First-principles data

r2SCAN+rVV10 predicts that the ligand transfer F* + Ga(CH3)3 → CH3* + GaF(CH3)2, which hands CH3 to a top Sc atom (originally bonded to 5 F) on ScF$_3$(100) at its fivefold site (cell area 1.62 nm²) has a C-Sc distance at the transition state (a bond that the reaction forms) of 2.26 Å, a Ga-F distance at the transition state (a bond that the reaction forms) of 2.08 Å, a Ga-C distance at the transition state (a bond that the reaction breaks) of 2.72 Å and a lower bound on the transition state's imaginary frequency of 85 cm-1.